Calculated properties

ordered W₀.₅Mo₀.₅O₃ (space group No. 6), nanosheet, layer count 1 by DFT (PBE) (remark: doubtful) => E_vac − E_VBM 8.73 eV
Al₃PAs₂ (11-20) (space group No. 156), film 4.0 angstroms in thickness by r2SCAN meta-GGA => E_vac − E_VBM 6.03 eV
AuInTe₂ (11-20) (space group No. 156), film 4.6 angstroms in thickness by DFT-LDA => E_vac − E_VBM 5.41 eV
InAl2P2As (space group Imm2), (100) surface, 6.0 Å film by PBE0@PBE => E_vac − E_VBM 6.18 eV